Task: estimate the r2SCAN+rVV10//rev-vdW-DF2 result for the reaction Al(CH3CH(CH2)CH3)3* + CuI* → Al(CH3CH(CH2)CH3)3I* + Cu* on Al-terminated θ-CuAl2(001) (remark: this method puts whole depositions too far uphill; the surface itself rearranges).
Answer: energy change of the surface reaction, each species adsorbed on its own 0.27 eV

Task: estimate the RPBE//rev-vdW-DF2 result for the surface reaction BO(ads) → B(ads) + O(ads) on W(110) (remark: not checked against measurements).
Answer: energy change of the surface reaction, each species adsorbed on its own -0.37 eV

Task: estimate the r2SCAN+rVV10//rev-vdW-DF2 result for the reaction CCCHCHCCHO* → CCCHCHCCO* + H* on Mo(111) (remark: not checked against measurements).
Answer: energy change of the surface reaction, each species adsorbed on its own -0.65 eV

Q: What does RPBE//rev-vdW-DF2 give for the reaction tmm* → CH2C(CH)CH2* + H* on N-terminated ε-TaN(10-11) (tmm: trimethylenemethane) (remark: not checked against measurements)?
A: The energy change of the surface reaction, each species adsorbed on its own is -0.18 eV.